Simulation summary

In the lab, ZrO2 (tetragonal, P42/nmc) shows a refractive index of 2.05 (film, visible region, approximate). In the lab, unstrained ZrO2 (tetragonal, P42/nmc) shows an electronic permittivity of 4.9 (orientation average). Within PBEsol, tetragonal zirconium(IV) oxide [P42/nmc] ([100], [001] shear strain component = +1.5%) is found to have a softest optical mode frequency at q = 0 (negative if unstable) of 115.9 cm-1, an average ε_∞ of 5.586 and a n_avg (long-wavelength limit, mean over directions) of 2.364.
orthorhombic As1 Co4 Ge3 La2 [Amm2] (at the lattice parameters of La2Co4Sb3As) was studied in MACE-MPA-0 (machine-learned potential), where its softest optical mode frequency at q = 0 (negative if unstable) equals 51.36 cm-1.
Within r²SCAN, rhombohedral As2 Ba1 Ga2 [R-3m] is found to have a softest optical mode frequency at q = 0 (negative if unstable) of 73.21 cm-1.
cubic copper(I) tetracyanoborate [P-43m] (+2.4% isotropic strain within the (111) plane) was studied in PBEsol, where its softest optical mode frequency at q = 0 (negative if unstable) equals 95.04 cm-1, its average ε_∞ equals 3.241, its n_avg (long-wavelength limit, mean over directions) equals 1.800 and its double refraction (n_e − n_o) equals -0.029.
orthorhombic Al1 Ga1 N2 [Pmmn] ([010], [001] shear strain component = +4.5%) was studied in r²SCAN, where its softest optical mode frequency at q = 0 (negative if unstable) equals 169.0 cm-1, its average lattice thermal conductivity at 300 K equals 17.05 W/m-K and its isotopically pure lattice thermal conductivity κ_pure at 300 K, averaged over x, y and z equals 17.16 W/m-K.
hexagonal Al3 Ti4 [P6/mmm] was studied in EAM (force field) (remark: doubtful: it relaxed to a cell whose proportions differ from the given one's by over 8%), where its softest optical mode frequency at q = 0 (negative if unstable) equals 117.4 cm-1.
Within PET-OMat-S (machine-learned potential), SrCa5S6 [C2/m] is found to have a softest optical mode frequency at q = 0 (negative if unstable) of 119.5 cm-1, an average lattice thermal conductivity at 300 K of 7.791 W/m-K and an isotopically pure lattice thermal conductivity κ_pure at 300 K, averaged over x, y and z of 7.973 W/m-K.
tetragonal Ag1 Cu1 Ti1 [I4mm] was studied in PBEsol, where its softest optical mode frequency at q = 0 (negative if unstable) equals 171.7 cm-1.
tetragonal Pb3 Se4 Sn1 [P4/mmm] was studied in GFN1-xTB (tight binding), where its softest optical mode frequency at q = 0 (negative if unstable) equals 26.69 cm-1.
orthorhombic Br4 Ca1 Sr1 [Cmmm] (at the lattice parameters of SrCaCl4) was studied in PBEsol, where its softest optical mode frequency at q = 0 (negative if unstable) equals -48.99 cm-1, its average ε_∞ equals 3.417 and its n_avg (long-wavelength limit, mean over directions) equals 1.849.
Within PET-OMAD-S+D3(BJ) (machine-learned potential), hexagonal Cs1 S2 Sc1 [P63/mmc] is found to have a softest optical mode frequency at q = 0 (negative if unstable) of 53.07 cm-1, an average lattice thermal conductivity at 300 K of 5.127 W/m-K, a phonon thermal conductivity κ_ph in the plane normal to c at 300 K of 5.492 W/m-K, a lattice contribution to the c-axis thermal conductivity at 300 K of 4.396 W/m-K and an isotopically pure lattice thermal conductivity κ_pure at 300 K, averaged over x, y and z of 5.139 W/m-K.
Within r2SCAN+rVV10, monoclinic yttrium tribromide [C2/m] is found to have a softest optical mode frequency at q = 0 (negative if unstable) of 43.63 cm-1.
triclinic Cl2 I2 Pb1 Sr1 [P-1] was studied in vdW-DF-C09, where its softest optical mode frequency at q = 0 (negative if unstable) equals 28.10 cm-1.
Within SG4, trigonal As1 In6 P3 Sb2 [P3m1] is found to have a softest optical mode frequency at q = 0 (negative if unstable) of 19.42 cm-1.
Within r²SCAN, tetragonal Ga3 P2 Sb1 [P-4m2] is found to have a softest optical mode frequency at q = 0 (negative if unstable) of 47.34 cm-1.
tetragonal O3 Y2 Zr1 [I4/mmm] (at the lattice parameters of Y2ZrN3) was studied in HSE06, where its softest optical mode frequency at q = 0 (negative if unstable) equals 113.4 cm-1.